First-principles data

Formula & Space group & Case & Method & Result \\
\hline
BaGeAs$_{2}$ & C2/c & - & HSE06+D3 & formation energy -0.73 eV/atom \\
HoScGa & Pnma & - & DFT (r2SCAN) & shear modulus 36 GPa; Young's modulus 92 GPa \\
AgHgZnInSeS$_{3}$ & Pc & - & DFT (r2SCAN) & formation energy -0.57 eV/atom \\
HgCdS$_{2}$ & P$\bar{4}$m2 & - & hybrid DFT (HSE06) & theoretical least direct gap 1.22 eV \\
Ge$_{4}$Re$_{3}$Te$_{3}$ & Im$\bar{3}$m & - & r²SCAN+rVV10 & shear modulus 107 GPa; Young's modulus 257 GPa \\
Y$_{2}$ZrNb$_{2}$B$_{10}$ & P6mm & spin-orbit: if heavy & phonons alone in r²SCAN, at 300 K & phonon-limited resistivity at 300 K in r2SCAN, with any correction for spin-orbit coupling 11.52 μΩ cm; mean free path of electrons at 300 K in r2SCAN, with any correction for spin-orbit coupling 23.3 nm \\
Be$_{2}$ZrGeN$_{4}$ & I$\bar{4}$2m & (1 1 1) surface plane & DFT (r2SCAN) & surface energy 1.93 J/m2 \\
Pt5HgZn4 & P4/m & - & phonons alone in r²SCAN, at 300 K & mean free path of electrons at 300 K in r2SCAN 28.2 nm \\